DFT results

DFT-PBEsol predicts that tetragonal Ga1 N2 Y1 (space group P-4m2) has an electron effective mass of 0.21 m_e.
PBE+D3(BJ) gives cubic mercuric sulfate (HgSO4) (space group F-43m) an electron effective mass of 0.41 m_e.
GFN1-xTB (tight binding) gives TiO2(B) (space group C2/m) (+3.6% uniaxial strain along [010]) (remark: doubtful) an electron effective mass of 2.74 m_e. In experiments on unstrained TiO2 (anatase, I41/amd), the electron mass is 1 m_e (smallest effective mass, slightly oxygen-deficient).
rev-vdW-DF2 gives hexagonal Mo1 Te8 W3 (space group P-6m2) (-3% biaxial strain in the (0001) plane) an electron effective mass of 0.39 m_e.
PBE+D3(BJ) gives monoclinic Mo4 S5 Se3 (space group Pm) (-1.6% biaxial strain in the (001) plane) (remark: doubtful) an electron effective mass of 0.64 m_e.
DFT (LDA) predicts that monoclinic Na2 Nb1 O6 Ta1 (space group Pm) has an electron effective mass of 0.43 m_e.
DFT (LDA) gives defect chalcopyrite zinc gallium selenide an electron effective mass of 0.12 m_e.
DFT-r2SCAN predicts that monoclinic As2 O7 W1 (space group P21/c) (+2.4% biaxial strain in the (010) plane) has an electron effective mass of 1.07 m_e.
DFT-PBEsol predicts that hexagonal Al5 C3 N1 (space group P63/mmc) (-1% uniaxial strain along [0001]) has an electron effective mass of 0.34 m_e.
WC gives orthorhombic Al6 As6 B1 P1 (space group Imm2) an electron effective mass of 0.39 m_e.
DFT-r2SCAN predicts that tetragonal K1 Mg1 P1 (space group P4/nmm) has an electron effective mass of 0.24 m_e.
DFT-PBEsol predicts that Zn3Te2S (space group Cmc21) has an electron effective mass of 0.11 m_e.
DFT-PBEsol predicts that Al4P3As (space group Amm2) (+2.4% uniaxial strain along [010]) (remark: doubtful) has an electron effective mass of 0.32 m_e.
DFT-PBE predicts that orthorhombic O6 Sn1 Sr2 Ti1 (space group Amm2) (on the lattice of Ba2TiSnO6) has an electron effective mass of 0.51 m_e.
DFT-PBE predicts that TaVO5 (space group P21/m) (+2.25% shear strain between [010] and [001]) (remark: doubtful) has an electron effective mass of 4.00 m_e.
DFT-PBE gives Ga3AlO6 (space group R3) (+2% biaxial strain in the (0001) plane, other dimensions held) an electron effective mass of 0.24 m_e.
DFT-PBE predicts that tetragonal Ag1 Au1 O8 Re2 (space group I-4) has an electron effective mass of 0.85 m_e.
PBEsol+D3(BJ) predicts that β-silicon tetrabromide (at 1.5 GPa) has an electron effective mass of 0.92 m_e.
GFN1-xTB (tight binding) gives hexagonal molybdenum sulfide selenide (MoSeS) (space group P-6m2) (+1.5% biaxial strain in the (0001) plane, other dimensions held) (remark: doubtful: it relaxed to a cell whose proportions differ from the given one's by over 8%) an electron effective mass of 1.06 m_e.
PW91 predicts that monoclinic Ge3 O8 Si1 (space group P2/m) (+1% biaxial strain in the (100) plane) has an electron effective mass of 0.25 m_e.
DFT (LDA) predicts that trigonal Pb1 Se2 Zn1 (space group P3m1) (remark: doubtful) has an electron effective mass of 0.41 m_e.
DFT (LDA) predicts that orthorhombic Br5 Cl1 Cs2 Pb2 (space group Fmm2) (-1.6% biaxial strain in the (010) plane) has an electron effective mass of 0.22 m_e.
rSCAN predicts that YScGaN3 (space group Imm2) has an electron effective mass of 0.39 m_e.
RPBE gives trigonal Cd4 Se1 Te3 (space group P3m1) an electron effective mass of 0.05 m_e.